* Ag2Al4CoNi in Pmmm, No. 47: DFT-r2SCAN density of electronic states g(E) within roughly 0.4 eV on either side of the Fermi level 0.283 states/eV per atom, spin polarization near EF -17.19 %, maximum atom-resolved spin moment 0.828 Bohr magnetons
* Rb6Se5Te in P31m, No. 157: N12-SX calculated energy gap 1.77 eV
* V4W in I4/m, No. 87: DFT-r2SCAN unit-cell parameter a 6.752 Å, c-axis length 3.033 Å, ρ 9.309 g/cc, average nearest-neighbor distance ⟨dNN⟩ 2.602 Å, average nearest-neighbor distance around W (CN = 8) 2.626 Å
* BrClO4Sb2Sr2 in P-1, No. 2, (2+2) SL: DFT-HSE06 formation energy from the elements -2.11 eV atom⁻¹
* NbNi2 in Immm, No. 71: WC formation energy from the elements -0.27 eV atom⁻¹
* CsKCAs2 in C2/m, 2 + 2 superlattice: DFT (LDA) (remark: doubtful) electron effective mass 1.23 m_0
* Sb2S2Te, sheet, two layers, parallel, S over S: TASK EA 4.39 eV
* BaSrCa4SeTe5 in C2/m, 2 + 2 superlattice: DFT-HSE06 ρ 4.481 g/cc, average nearest-neighbor distance ⟨dNN⟩ 3.156 Å, unit-cell parameter a 7.944 Å, lattice parameter b 13.76 Å, c-axis length 15.18 Å, angle β between the conventional lattice vectors a and c 99.92 degrees